Calculated properties

With r2SCAN+rVV10, we obtain for C18H11BF5NO (No. 2) an avg. Bader vol. (C) of 9.9 Å³, an avg. Bader vol. (H) of 6.2 Å³, an avg. Bader vol. (B) of 1.2 Å³, an avg. Bader vol. (O) of 14.8 Å³, an avg. Bader vol. (N) of 12.2 Å³ and an avg. Bader vol. (F) of 15.2 Å³.

Calculations on CsRbNpBr6 (No. 163) with r2SCAN+rVV10 shifted to the HSE06 gap yield a refractive index in the long-wavelength limit of 1.74, a high-frequency dielectric constant of 3.01, a RI at 589 nm of 1.78, a long-wavelength Δn of 0.014, a birefringence at 589 nm of 0.012 and a reciprocal dispersive power of 20.

Calculations on Rb2SeCl4 (No. 139) with r2SCAN+rVV10 yield a NN Se–Cl separation of 2.46 Å and a NN Rb–Cl separation of 3.33 Å.

Calculations on CsRh5Se8 (No. 12) with r²SCAN yield an energy above the convex hull of 0.0 meV/atom, an E_coh of 4.06 eV per atom and a calculated density of 6.94 g/cm3.

Calculations on SrPtAs2 (Cmcm) with r²SCAN yield a main component V_zz of the EFG tensor at Sr of 1.18 ×10²¹ V/m², an asymmetry parameter of the electric field gradient at Sr of 0.27, a magnitude of C_Q(Sr) of 8.68 MHz and a highest-frequency Sr NQR line of 1.44 MHz.

Calculations on VSb(PO4)2 (P21/m) with r2SCAN+U yield an absolute local spin moment on V including SOC of 1.55 μ_B.

Calculations on Ba3CaU2O9 (No. 164) with r2SCAN+U yield a number of electrons in occupied 5p states per Ba atom of 5.9, a DOS-weighted average of E − E_VBM over occupied Ba 5p states of -12.70 eV, a number of electrons in occupied 6d states per U atom of 1.7, a DOS-weighted average of E − E_VBM over occupied U 6d states of -4.07 eV, a number of electrons in occupied 5f states per U atom of 2.6 and a DOS-weighted average of E − E_VBM over occupied U 5f states of -1.68 eV.

Calculations on CoSc7Cl12 (No. 148) with HSE yield a theoretical energy band gap of 0.7 eV.